| compound | symmetry | system | theory | remark | substitution energy [eV] |
|---|---|---|---|---|---|
| SrCaN4 | C2 | Eu substituting for Sr, 1 in 4 | DFT-r2SCAN | doubtful: the cells may be in different spin or electronic states, so their differences needn't come from the stated change | -1.04 |
| pyrite-type GeN2 | #205 | Te on the Ge site (TeGe), substituted fraction x = 1/8 | vdW-DF-C09 | doubtful: it includes the strain energy of another functional's geometry | 4.95 |
| LaYIr2P2O2 | #99 | Se on the P site (SeP) (site 1 of 2), substituted fraction x = 1/8 | PET-MAD-S 1.6 (machine-learned potential) | - | 1.24 |
| Y2Pt4NiGa3 | #21 | Cd on the Ga site (CdGa) (8-fold site), substituted fraction x = 1/9 | DFT-HSE06 | doubtful: it includes the strain energy of another functional's geometry | 0.88 |
| CoPSe | Pca21 | As substituting for P, 1 in 8 | DFT-HSE06 | doubtful: it includes the strain energy of another functional's geometry | 0.28 |
| Ba6NiCu | #163 | Au on the Ni site (AuNi), substituted fraction x = 1/4 | DFT-PBEsol | - | -1.55 |
| Mg2Pt9Ag | #123 | Li on the Mg site (LiMg), substituted fraction x = 1/4 | DFT-HSE06 | - | 0.93 |
| 3R-AgInO2 | - | Rh on the Ag site (RhAg), substituted fraction x = 1/7 | r2SCAN+rVV10 | - | 1.51 |
| Ba2As | #62 | Ge on the As site (GeAs), substituted fraction x = 1/8 | DFT-r2SCAN | - | 1.22 |
| La2O | P4/mmm | P substituting for O, 1 in 8 | BEEF-vdW | doubtful: it includes the strain energy of another functional's geometry | 3.38 |
| 2H-WSe2 | P63/mmc | Ni substituting for W, 1 in 18 | PET-OMat-S+D3(BJ) (machine-learned potential) | - | 2.77 |
| IrSn2 | #225 | W on the Sn site (WSn), substituted fraction x = 1/16 | r2SCAN+SOC | doubtful | 0.49 |
| Co3Al3Si | #166 | Bi on the Si site (BiSi), substituted fraction x = 1/4 | MACE-MPA-0 (machine-learned potential) | - | 2.48 |
| Sr3V2O8 | R-3m | Al substituting for V, 1 in 8 | DFT-HSE06 | doubtful: two programs disagree under PBEsol | 5.66 |
| hexagonal-diamond Ge | P63/mmc | Pb substituting for Ge, 1 in 48 | DFT-HSE06 | - | 0.91 |
| ordered Cu2Te0.5Se2.5 | #59 | P on the Se site (PSe) (next to 4 Cu), substituted fraction x = 1/20 | WC | doubtful: it includes the strain energy of another functional's geometry | 0.52 |